Compound & Symmetry & System & Method & Result \\
\hline
Zn$_{2}$MnTa$_{2}$O$_{8}$ & C2/c, monoclinic & 600 K & r2SCAN+U & frequency at 50% cumulative lattice thermal conductivity 49 cm^-1; frequency at 90% cumulative lattice thermal conductivity 197 cm^-1 \\
BiCoSbO$_{6}$ & P4$_{2}$nm, tetragonal & 600 K & r2SCAN+U & phonon frequency at 50% of cumulative κ$_{lat}$ (grain size 100 nm) 80 cm^-1; phonon frequency at 90% of cumulative κ$_{lat}$ (grain size 100 nm) 197 cm^-1 \\